[r2SCAN+rVV10] pristine Cu(111), C atom (in CCl2; bonded to 2 Cl) of reacted CCl4 (split into CCl2 (on Cu) and 2 × Cl (on Cu)), coverage 1.14 per nm² (remark: other products may be lower): internuclear distance of the carbon-chlorine bond = 1.74 Å, Δz above the uppermost heavy atom of the adsorbate-free surface = 3.5 Å